* C<sub>7</sub>Re<sub>2</sub>Sc<sub>4</sub>Zr (space group #65): r2SCAN+rVV10 ρ<sub>calc</sub> 7.10 g cm⁻³, decomposition energy ΔE<sub>d</sub> (compound minus competing phases) 18 meV/atom, atomisation energy per atom 7.26 eV atom⁻¹, Fermi-level density of states 0.27 per eV per atom
* Cl<sub>6</sub>Cs<sub>2</sub>LiSc (space group #225): r2SCAN+rVV10 ρ<sub>calc</sub> 3.35 g cm⁻³, decomposition energy ΔE<sub>d</sub> (compound minus competing phases) -21 meV/atom, atomisation energy per atom 3.99 eV atom⁻¹